First-principles data

At the DFT (PBEsol) level, a nanosheet of VSnSe4 shows an a-axis length of 3.479 Å, a cell parameter along the b axis of 6.566 Å, a mean distance to the closest neighbouring atom of 2.525 Å, a thickness d from the bottommost to the topmost atom of 3.120 Å, a minimum first-shell distance around Se of 2.474 Å and a first-shell Se bond distance (max.) of 2.717 Å.

According to HSE06@PBE, dolomite-type BaB2SnO6 (lattice parameters set to SrB2SnO6 values) has a calculated band gap of 6.26 eV.

At the DFT (PBEsol) level, orthorhombic NiGe (Pnma) (+0.8% uniaxial strain along [100]) shows a density of states N(E) averaged over approximately E_F ± 0.2 eV of 0.272 states/eV per atom.

At the MS2 level, rock-salt HfC (Fm-3m) (+1% biaxial strain in the (110) plane) shows a density of states N(E) averaged over approximately E_F ± 0.2 eV of 0.133 states/eV per atom.

At the DFT (PBEsol) level, NiAl2O4 spinel shows a min. optical phonon freq. at Γ (imag. as negative) of 175.1 1/cm.

At the DFT (PBEsol) level, triclinic Sn2SiGeO8 (P1) ((010)-plane biaxial strain: +1.6%) shows an E(ε) − E(0) of 1.343 meV atom⁻¹ and a mean in-plane stress (negative in compression) of 0.752 GPa.

At the DFT (PBEsol) level, tetragonal InAsAl2N4 (P-42m) (remark: doubtful) shows a formation energy per atom of -0.36 eV atom⁻¹.

According to DFT-LDA, hexagonal Pb5HgS6 (P-6m2) (remark: without LO-TO splitting) has a highest-frequency Γ mode without LO–TO splitting of 273 1/cm.

According to DFT (PBEsol), hexagonal Be (P63/mmc) (at 12 GPa) has a min. optical phonon freq. at Γ (imag. as negative) of 505.3 1/cm.

In experiments on CrSi (P213), the band gap is 0 eV (metallic, no gap). According to DFT (PBE), hexagonal CrSi (P63/mmc) (spin-polarized, FM) has a calculated band gap of 0.00 eV.

At the DFT (PBEsol) level, GaScN2 (P3m1) shows a calculated E_g^dir of 2.433 eV.

At the DFT (PBE) level, orthorhombic Sr2ZrSnO6 (Pmm2) shows a ρ_calc of 5.612 g cm⁻³, a mean distance to the closest neighbouring atom of 2.216 Å, an a-axis length of 4.154 Å, a cell parameter along the b axis of 8.243 Å, a length of lattice vector c of 4.158 Å and a mean bond length between the Sn site and its 5 nearest neighbours of 2.061 Å.

At the GFN1-xTB (tight binding) level, trigonal ordered Sn0.25Ge0.75 (P3m1) (under +3% shear between [1-100] and [11-20]) shows a min. optical phonon freq. at Γ (imag. as negative) of 28.80 1/cm.

At the GFN1-xTB (tight binding) level, Al2PAs (R3m) (-3.6% biaxial strain in the (11-20) plane, other dimensions held) shows an E(ε) − E(0) of 30.93 meV atom⁻¹ and a mean in-plane stress (negative in compression) of -6.964 GPa.

According to PET-MAD-S 1.6 (machine-learned potential), rhombohedral ZrV3C4 (R-3m) (remark: without LO-TO splitting) has a highest-frequency Γ mode without LO–TO splitting of 752 1/cm.

At the DFT-LDA level, rhombohedral La2Ag4ZnPb (R-3m) shows a formation energy per atom of -0.25 eV atom⁻¹.

At the PBE+D3(BJ) level, tetragonal CuGa5S8 (P-42m) shows an average electron effective mass of 0.20 m₀.

According to DFT (PBE), tetragonal Na4MgAu (I422) ((110)-plane biaxial strain: -1.5%) has a density of states N(E) averaged over approximately E_F ± 0.2 eV of 0.390 states/eV per atom, an E(ε) − E(0) of 1.692 meV atom⁻¹ and a mean in-plane stress (negative in compression) of -0.687 GPa.

At the DFT (PBEsol) level, tetragonal Co2HfGa2 (I4/mmm) (-1% strain applied along the [001] axis) shows an a-axis length of 3.847 Å, a length of lattice vector c of 9.543 Å, a ρ_calc of 10.25 g cm⁻³, a mean distance to the closest neighbouring atom of 2.412 Å, a minimum first-shell distance around Hf of 2.962 Å and a first-shell Hf bond distance (max.) of 3.065 Å.

According to PBE+U, orthorhombic Pb2FeNbO6 (Pmm2) (NM calculation) (remark: doubtful: it includes the strain energy of another functional's geometry) has an energy relative to the ferromagnetically initialized state of 2469 meV per Fe atom.

At the DFT (PBEsol) level, trigonal GaY2BN4 (P3m1) shows a min. optical phonon freq. at Γ (imag. as negative) of -341.4 1/cm.

Measurements on B (R-3m) find a = 4.908, c = 12.567 Å (α-rhombohedral, hexagonal axes). Measurements on B (phase not stated) find a density of 2.34 g/cm³ (298 K). At the DFT (PBEsol) level, α-B (R-3m) shows an a-axis length of 4.878 Å, a length of lattice vector c of 12.51 Å, a ρ_calc of 2.507 g cm⁻³, a mean distance to the closest neighbouring atom of 1.721 Å, a minimum first-shell distance around B of 1.667 Å and a first-shell B bond distance (max.) of 1.990 Å.

Experimentally, unstrained InAs (F-43m) has a = 6.05 Å (single crystal, 300 K) and a density of 5.67 g/cm³. According to DFT (PBE), zinc-blende InAs (F-43m) (+1.5% uniaxial strain along [111]) has an a-axis length of 6.206 Å, a ρ_calc of 5.274 g cm⁻³, a mean distance to the closest neighbouring atom of 2.683 Å, a minimum first-shell distance around As of 2.683 Å, a first-shell As bond distance (max.) of 2.700 Å and a strain averaged over the two transverse directions of -0.338 %.

At the PET-OMat-S (machine-learned potential) level, Ti3C2Ge (P63/mmc) shows a formation energy per atom of -0.89 eV atom⁻¹.